When MoFCl3⁻ formation by electron attachment to gas-phase MoFCl4 with loss of a neutral chlorine atom is calculated with PBE0-D3(BJ)//ωB97X-D3(BJ) (remark: not checked against measurements), the thermochemical threshold at 0 K is -0.46 eV.

When WO2⁻ formation by electron attachment to gas-phase WO3 with loss of a neutral oxygen atom is calculated with PBE0-D3(BJ)//ωB97X-D3(BJ) (remark: not checked against measurements), the thermochemical threshold at 0 K is 3.99 eV.

When the CO⁺ + MnI(CO)3 + 2e⁻ fragmentation channel of gas-phase MnI(CO)4 under electron impact is calculated with PBE0-D3(BJ)//ωB97X-D3(BJ) (remark: not checked against measurements; a ground state's spin is unsure), the thermochemical threshold at 0 K is 15.27 eV.

We ran ωB97M-V//ωB97X-D3(BJ) on the CO⁺ + Ir(N2) + 2e⁻ fragmentation channel of gas-phase Ir(CO)(N2) under electron impact (remark: not checked against measurements) and found that its thermochemical threshold at 0 K is 16.95 eV.

We ran PBE0-D3(BJ)//ωB97X-D3(BJ) on the gas-phase reaction e + CuH2 → CuH + H⁺ + 2e (remark: not checked against measurements) and found that its thermochemical threshold at 0 K is 14.96 eV.

We ran CCSD(T)//ωB97X-D3(BJ) on the SH⁻ + Te(SH) fragmentation channel in DEA to gaseous Te(SH)2 (remark: not checked against measurements) and found that its thermochemical threshold at 0 K is -0.11 eV.

We ran B2GP-PLYP-D3(BJ)//ωB97X-D3(BJ) on the gas-phase dissociative electron attachment e⁻ + mmp → CH3OCH2C(O)CH3 + CH3⁻ (parent molecule: 1-methoxy-2-methyl-2-propoxyl radical) (remark: not checked against measurements) and found that its thermochemical threshold at 0 K is 0.13 eV.

We ran B2GP-PLYP-D3(BJ)//ωB97X-D3(BJ) on the gas-phase electron-impact dissociative ionization e + NFBr2 → NFBr⁺ + Br + 2e (remark: not checked against measurements) and found that its thermochemical threshold at 0 K is 11.46 eV.

We ran r²SCAN-D4//ωB97X-D3(BJ) on the gas-phase ion-pair formation e⁻ + EtCOMe → CH3CH2C(O)CH2⁺ (rearranged) + H⁻ + e⁻ (parent molecule: 2-butanone) (remark: not checked against measurements) and found that its thermochemical threshold at 0 K is 10.02 eV.

When ion-pair dissociation of gaseous Be(OH) into Be⁺ and OH⁻ by electron impact is calculated with PBE0-D3(BJ)//ωB97X-D3(BJ) (remark: not checked against measurements), the thermochemical threshold at 0 K is 12.06 eV.

We ran CCSD(T)//ωB97X-D3(BJ) on the gas-phase dissociative ionization e⁻ + Ge(OH)(OiPr) → Ge(OiPr)⁺ + OH + 2 e⁻ (remark: not checked against measurements) and found that its thermochemical threshold at 0 K is 10.84 eV.

When the gas-phase ion-pair formation e⁻ + i-C3F7OCH3 → (CF3)2CFOCH2⁺ + H⁻ + e⁻ (parent molecule: heptafluoroisopropyl methyl ether) is calculated with B2GP-PLYP-D3(BJ)//ωB97X-D3(BJ) (remark: not checked against measurements), the thermochemical threshold at 0 K is 11.60 eV.